First-principles data

compound & symmetry & case & method & result \\
\hline
Fe2Co2Al7 & C2/m & - & DFT (r2SCAN) & V/N 13.2 Å³/atom \\
AlAsS4 & I-4 & - & hybrid DFT (HSE06) & V/N 24.7 Å³/atom \\
AuCuY2 & Fm-3m & - & DFT (r2SCAN) & bulk modulus 86 GPa \\
CH4N2S & P21212 & at 0.5 GPa & HSE06+D3 & V/N 10.4 Å³/atom \\